{"compound": "Ti2N", "space_group": "P42/mnm", "system": "Ta migration by the vacancy mechanism, on Ti's site, paired with a vacancy of Ti", "method": "RPBE on r2SCAN geometries", "remark": "not checked against measurements", "solute-vacancy binding energy (positive if they attract) [eV]": 0.19}
{"compound": "one N atom replacing one O atom in amorphous In-Ga-Zn oxide (In:Ga:Zn atomic ratio 1:4:1)", "system": "O site originally coordinated by two Ga at 1.87 and 2.10 Å and one In at 2.18 Å", "method": "DD-PBE0", "remark": "a learned potential made the glass; not checked against measurements, and a related check on crystals missed; a single hole may be bound too weakly; one site in one model", "effective correlation energy U [eV]": 1.28}
{"compound": "B3-type AlN with cation-site occupancies of 16.7% Zn and 8.33% V", "system": "fully relaxed, single Al36Zn8V4N48 SQS", "method": "HSE06 on r2SCAN+rVV10 geometries", "remark": "this method missed its lab check; a structure has almost no gap, so the k-mesh may be too coarse", "computed band gap (counting any defect levels) [eV]": 0.74}
{"compound": "reaction RhCp(CO)2* → Rh(cyclo[CCHCHCHCH])(CO)2* + H* on Rh(111) precovered with 1.9 (Cp) per nm²", "system": "simulation cell of 1.57 nm² in the surface plane", "method": "harmonic transition-state theory on optB88-vdW//rev-vdW-DF2", "remark": "the same calculation in rev-vdW-DF2 missed its lab check on clean surfaces' barriers; may be too fast, as any rise to the separated fragments isn't counted", "log10 of the forward rate constant in s⁻¹ (200 °C)": 5.4, "log10 of the forward rate constant in s⁻¹ (300 °C)": 6.7, "log10 of the forward rate constant in s⁻¹ (400 °C)": 7.6, "log10 of the reaction probability per collision from the gas (300 °C, if the layer doesn't block it)": 0.0}
{"compound": "amorphous InGaZnO4 (cooled at 3 K/ps)", "system": "Zn atom (bonded to 4 O at 1.93 to 2.00 Å), defect-free, quenched sample 4", "method": "r²SCAN", "remark": "such values missed their lab check; a learned potential made the glass", "quadrupole coupling C_Q of ⁶⁷Zn [MHz]": -20.5, "field-gradient asymmetry η": 0.29}
{"compound": "gas-phase ion-pair formation e⁻ + Ti(NMe2) → Ti⁺ + NMe2⁻ + e⁻", "method": "CCSD(T)//ωB97X-D3(BJ)", "remark": "not checked against measurements; a ground state's spin is unsure", "thermochemical threshold energy at 0 K [eV]": 9.39}
{"compound": "reaction AlH3(N(CH3)3)* → AlH2(N(CH3)3)* + H* on Al-terminated θ-CuAl2(001) precovered with 2.2 acac per nm²", "system": "1.83 nm² cell, acac: acetylacetonate", "method": "harmonic transition-state theory on r2SCAN+rVV10//rev-vdW-DF2", "remark": "the same calculation in rev-vdW-DF2 missed its lab check on clean surfaces' barriers; the surface itself rearranges; the layer rearranges into a higher form than its reference, and a lower one may exist; the layer has a lower arrangement that the search missed; the barrier may be too high, as the path starts above the reactants' lowest state; may be too fast, as any rise to the separated fragments isn't counted", "log10 of the forward rate constant in s⁻¹ (200 °C)": 0.8, "log10 of the forward rate constant in s⁻¹ (300 °C)": 2.9, "log10 of the forward rate constant in s⁻¹ (400 °C)": 4.5}
{"compound": "CH3C(C)CHCC(a) → CH3C(C)CHC(a) + C(a) on the ruthenium (0001) surface", "method": "r2SCAN+rVV10//rev-vdW-DF2", "remark": "not checked against measurements", "reaction energy (each species adsorbed separately) [eV]": -0.69}
{"compound": "Cu (copper)", "space_group": "No. 225", "system": "pulled along [111] under a steady isostatic pressure of 8 GPa, otherwise free to deform, stress and strain zeroed after pressurization", "method": "r²SCAN", "remark": "past the first instability in r2SCAN", "true tensile stress (at 27.5% tensile strain) [GPa]": 31.3, "true tensile stress (at 30% tensile strain) [GPa]": 30.6}
{"compound": "clean NiSi(010) slab (Miller indices referred to the Pnma cell with b shortest)", "system": "surface Ni atom (bonded to 4 Si, and to C of the adsorbate; level with the adsorbate-free surface's top heavy atom) beside reacted CF2 (split into CF (on Ni and Si) and F (on Si)), surface concentration Γ = 0.89 nm⁻²", "method": "PBEsol ΔSCF on r2SCAN+rVV10 geometries", "remark": "its lab check passed, but had no case like this; the thin slab distorts; the surface is metastable, as it has a lower form; other products may be lower", "core-level Ni 2p3/2 binding-energy shift (relative to the substrate's own line) [eV]": -0.69}
{"compound": "amorphous HfO2 with one added Ru atom", "system": "charge +1, Fermi level at the gap centre, ⟨lowest-energy site⟩ averaged over the simulation cells", "method": "r2SCAN+rVV10 on r2SCAN geometries", "remark": "not checked against measurements; a learned potential made the glass", "solution energy (against bulk Ru) [eV]": 2.67, "solution energy (against a free Ru atom) [eV]": -4.00}
{"compound": "fluorinated bixbyite In2O3(111), with 3.4 bridging F per nm²", "system": "etch step *InF + *O + HF(g) + H2O(g) → *InF-F + *O-H + H2O(g) (HF splitting its H-F bond over InF and O, with H2O as the proton's relay), at a site with one In that starts bonded to O at 2.15, O at 2.16, O at 2.20, O at 2.25, O at 2.27 and F at 2.28 Å, 1.78 nm² cell", "method": "RPBE//r2SCAN+rVV10", "remark": "not checked against measurements", "co-adsorption energy of both molecules before reaction (negative if bound) [eV]": -1.11}
{"compound": "loss of one H atom from adsorbed CH3CHC to the surface, forming CH2CHC* and H*, on Si-terminated TiSi2 (C54) (111)", "method": "optB88-vdW//rev-vdW-DF2", "remark": "the same calculation in rev-vdW-DF2 missed its lab check", "activation barrier from the adsorbed reactant [eV]": 1.34}
{"compound": "elementary step WO(OH)* + * → WO* + OH* on tetragonal WSi2(112) with Si termination", "method": "optB88-vdW//rev-vdW-DF2", "remark": "this method puts whole depositions too far uphill", "reaction energy (each species adsorbed separately) [eV]": -0.26}
{"compound": "the gas-phase reaction WBr4 + H2 → WHBr3 + HBr", "method": "PBE0-D3(BJ)//ωB97M-V", "remark": "not checked against measurements; the saddle lies below the separated products; oxidative addition wasn't searched", "activation enthalpy at 298 K (one step, from separated reactants) [kJ/mol]": 100.1}
{"compound": "appearance of Br⁺ from gaseous NbBr4 under electron impact (co-products: NbBr3 + 2 e⁻)", "method": "r2SCAN-D4//ωB97X-D3(BJ)", "remark": "not checked against measurements", "thermochemical threshold energy at 0 K [eV]": 15.46}
{"compound": "an adlayer of Me-amd on Sc/Si-terminated ScSi(010) (axes c < a < b)", "system": "1.6 nm² cell, Me-amd: N,N'-dimethylacetamidinate", "method": "rev-vdW-DF2", "remark": "a forced packing, past saturation", "work function (4.4 per nm²) [eV]": 2.86, "mean Bader charge per adsorbate (4.4 per nm²) [e]": -0.70}
{"compound": "reaction ReOF(g) + e⁻ → ReF⁺(g) + O⁻(g) + e⁻", "method": "ωB97M-V//ωB97X-D3(BJ)", "remark": "not checked against measurements", "thermochemical threshold energy at 0 K [eV]": 13.41}
{"compound": "O vacancy near the interface of a HfO2 and SiO2 bilayer on Si(001), HfO2 outermost", "system": "2.6 Å into the amorphous SiO2 from interface 1, the upper (001) face of Si against SiO2, total charge 0, reaction: among the atoms of Si-Si + HF, a step that breaks F-H and forms Hf-O, O-Hf, Si-H and Si-F", "method": "r2SCAN + transition-state theory with a kT/h prefactor", "remark": "one path at one site in one model; a more direct path may be much lower; the reactants have a lower arrangement; not checked against measurements", "log10 of the zero-point-corrected forward rate per second (at 125 °C)": 5.8, "log10 of the zero-point-corrected forward rate per second (at 400 °C)": 9.0}
{"compound": "O₂Si≡Si• centre near the SiO2/Si(001) interface, model 2", "system": "0.9 Å into the a-SiO2 from interface 1", "method": "TASK", "remark": "one site in one model; one charge is only metastable; a nearby site is lower; a lower state of another sort isn't counted; the same calculation in HSE06 missed its lab check", "transition level above valence band of Si (0/-1) [eV]": 1.21}
{"compound": "isolated Be⁰–Cl⁰ atom pair", "system": "lowest-energy state found, ratio of the interatomic potential to the unscreened nuclear repulsion", "method": "scalar-relativistic r2SCAN", "remark": "not checked against measurements", "screening function (0.07 Å apart)": 0.632, "screening function (0.1 Å apart)": 0.537, "screening function (0.125 Å apart)": 0.473, "screening function (0.15 Å apart)": 0.422, "screening function (0.2 Å apart)": 0.344, "screening function (0.25 Å apart)": 0.285}
{"compound": "a-Al2O3 (7.2 OH/nm²)", "system": "O atom (bonded to H and C; donating an H bond to O) of intact adsorbed acetic acid, surface concentration Γ = 0.90 nm⁻²", "method": "PBEsol ΔSCF on r2SCAN+rVV10 geometries", "remark": "one small patch, and a learned potential made the glass; the surface is metastable, as it has a lower form", "core-level O 1s binding energy (from the vacuum level of the adsorbate-free surface, calibrated to one measured line) [eV]": 539.05, "core-level O 1s binding-energy shift (relative to the substrate's own line) [eV]": 3.00}
{"compound": "diamond cubic Si", "space_group": "Fd-3m", "system": "Pd on Si's site, in its lowest form at each charge", "method": "r²SCAN", "remark": "the spin is unsure", "relaxation volume (charge -1, Fermi level at the valence band top) [Å³]": -1.9, "relaxation volume (charge -1, Fermi level at the conduction band bottom) [Å³]": 0.9, "slope of the formation energy with tensile biaxial strain in the (001) plane (charge -1, Fermi level at the valence band top, minimum over orientations) [meV/%]": -105, "slope of the formation energy with tensile biaxial strain in the (001) plane (charge -1, Fermi level at the valence band top, maximum over orientations) [meV/%]": 74, "slope of the formation energy with tensile strain under uniaxial stress along [110] (charge -1, Fermi level at the valence band top, minimum over orientations) [meV/%]": -98, "slope of the formation energy with tensile strain under uniaxial stress along [110] (charge -1, Fermi level at the valence band top, maximum over orientations) [meV/%]": 35}
{"compound": "bare W(100) slab", "system": "one impact of a neutral 25 eV He atom, incident along the normal, on a line that passes 0.42 Å from W at the top and 1.76 Å from W 1.5 Å below the top, slab at 0 K, at the moment of the greatest force on the projectile", "method": "r2SCAN molecular dynamics", "remark": "one trajectory, not a mean", "force on the projectile [eV/Å]": 98.3, "distance from the projectile to the nearest W atom [Å]": 1.02, "depth of the projectile (below the host's highest atom, negative above it) [Å]": -0.88, "kinetic energy of the projectile [eV]": 3.73}